First-principles data

## interstitial O in a stack of monoclinic ZrO2(010) between TiN(001) electrodes, 2.0 Å from the electrode's outer plane at interface 1, 9.2×10¹³ per cm²
LAK results
remark: one site in one model; the defect moves or rebonds away from this site; only its sign was checked against measurements
electron barrier shift (positive for an increase in effective work function): 0.23 eV

## clean Ru(0001), C atom (bonded to 3 H and Al, and to Ru of the surface; one of 2 alike) of intact adsorbed AlMe2(OiPr), coverage 0.99 × 10¹⁴ cm⁻²
RPBE ΔSCF on r2SCAN+rVV10 geometries results
remark: not checked against measurements; at best metastable, as a reacted form is lower
C 1s BE shift referenced to C with 3 H and one Al as bonded neighbours in Me2Al(OiPr) vapour, after addition of the adsorbate-free substrate's work function: -1.15 eV

## ZrCl4 adsorbed on bare bixbyite In2O3(111), coverage 0.56 per nm², reacted: split into ZrCl3 (on In and O) and Cl (on In), 1 Zr-Cl bond opened
HSE06-D3//r2SCAN+rVV10 results
remark: not checked against measurements; other products may be lower
energy change on reactive adsorption of the gas-phase molecule (negative if exothermic): -3.77 eV

## SiH2Cl2 adsorbed on Co/Si-terminated CoSi(100) precovered with 20.5 Co per nm², 1.17 nm² cell
optB88-vdW//rev-vdW-DF2 results
remark: the same calculation in rev-vdW-DF2 missed its lab check on clean surfaces; it may split as it lands
surface binding energy of the adsorbate, E$_b$ (negative if bound): -0.72 eV

## atomic F adsorbed on hydroxylated α-Al2O3(0001), with 15.3 bridging OH per nm², coverage 0.73 per nm²
r2SCAN+rVV10 results
remark: at best metastable, as a reacted form is lower in r2SCAN+rVV10
net Bader charge of the adsorbate: -0.48 e
adsorption-induced vacuum level shift: 0.52 eV
absolute value of the Hirshfeld magnetic moment on the adsorbate: 0.48 μB

## surface reaction SiI$_3$OC(CH$_3$)(CHC(CH$_3$)(O))(ads) → acac(ads) + SiI$_3$(ads) on NiSi$_2$(111) with Si termination, acac: acetylacetonate
optB88-vdW//rev-vdW-DF2 results
remark: not checked against measurements; a lower, chelated state may have been missed
reaction energy E$_{rxn}$, non-interacting separate adsorbates: -0.28 eV

## bare Si(100), with buckled dimers (p(2×2)), band of the wag of CH2 bonded to C and N (mixed with the umbrella of CH3 bonded to C; 3 modes per cell) at the reacting site after the step Hf(NEtMe)4 → Hf(NEtMe)3* + NEtMe*, 1.2 nm² cell
r2SCAN+rVV10 results
remark: not checked against measurements; this method's intensities are noisy on Si and Ge, and weak ones by twofold or more; the product may have lower forms
per-cell infrared absorption intensity for light polarized normal to the surface: 9.1 km/mol

## the reaction CH3N(C)CHCH* → CH3N(C)CHC* + H* on Al/Co-terminated CoAl(110)
RPBE//rev-vdW-DF2 results
remark: not checked against measurements; the program warned about an electronic state
reaction energy E$_{rxn}$, non-interacting separate adsorbates: -0.36 eV

## hexagonal indium nitride, antimony-for-indium substitution, charge state +2, free-carrier scattering neglected, defect concentration 1 × 10²⁰ cm⁻³
r2SCAN + T-matrix and Boltzmann transport results
remark: this method missed its lab check on dopants that give free carriers; the defect's scattering is probably a little low
lattice thermal conductivity perpendicular to the c axis at 300 K: 77.7 W/m-K
lattice thermal conductivity along the c axis at 300 K: 82.4 W/m-K

## isolated neutral Y–Bi atom pair, lowest-lying state found, unrestricted orbitals
scalar-relativistic ωB97M-V results
remark: unlike r2SCAN's
N↑ − N↓ at 1.6 Å separation: 0.00

## rhombohedral Zr$_2$Be$_{17}$ in R$\bar{3}$m, #166, r2SCAN-relaxed structure
r2SCAN + Boltzmann transport with a constant mean free path results
remark: this method missed its lab check; the bands' parts of the mean Hall coefficient nearly cancel, so unequal scattering could change even its sign
apparent carrier concentration from the magnitude of the mean Hall coefficient at 295 K: 6.18 ×10²² cm⁻³
Hall mobility per nanometre of carrier mean free path (T = 295 K): 0.553 cm² V⁻¹ s⁻¹

## SO$_2$-adsorbed hydroxylated m-ZrO$_2$ ($\bar{1}$11) surface, 4.5 bridging OH groups/nm², molecularly adsorbed at 0.75 per nm²
r2SCAN+rVV10 results
remark: not checked against measurements; a bond of the surface opens
adsorption energy, negative when adsorption is favourable: -1.87 eV